Simulation summary

MACE-MPA-0 (machine-learned potential) run on rock-salt HfC (space group Fm-3m), (001)-oriented surface, 9.3 Å film finished: specific surface energy = 2.02 J m-2; vs expt.: HfC (phase not stated): mean surface energy = 1.825 J/m² (1773 K, multiphase equilibrium)
PBE+D3(BJ) run on Te-I, O_i^{×} center, 27-atom cell, from the pure elements (remark: doubtful) finished: defect formation enthalpy ΔHf = -0.66 eV
DFT (PBE) run on rhombohedral ordered Cd0.5Hg0.5Te (space group R3m), (11-20)-oriented surface, 7.1 Å film finished: specific surface energy = 0.18 J m-2
DFT (LDA) run on WTi3N4 (space group P-3m1), neutral N vacancy (next to 6 Ti), 32-atom cell finished: mean density of states in a window of roughly ±0.4 eV centred on EF = 0.462 states/eV per atom
DFT (PBEsol) run on hexagonal MoPb2 (space group P6222), (0001)-oriented surface, 7.6 Å film finished: WF = 3.81 eV
DFT (PBEsol) run on TaMo (space group Pm-3m), Hf substituting for Ta, 1 in 16 finished: cell parameter a = 3.201 Å, average nearest-neighbor distance at the 8-coordinate dopant site = 2.798 Å, change in cell volume per atom = 0.399 %
PET-OMAD-S (machine-learned potential) run on zinc-blende InP finished: aggregate compressional wave velocity VP = 4.710 km/s, aggregate shear-wave velocity VS = 2.578 km/s, elastic-constant Debye temperature TD = 291.0 K; vs expt.: longitudinal speed of sound = 5.13 km/s, transverse speed of sound = 3.1 km/s, Debye temperature = 321 K
PW91 run on Hf3As2S3 (space group P-62m) finished: calculated band gap = 0.00 eV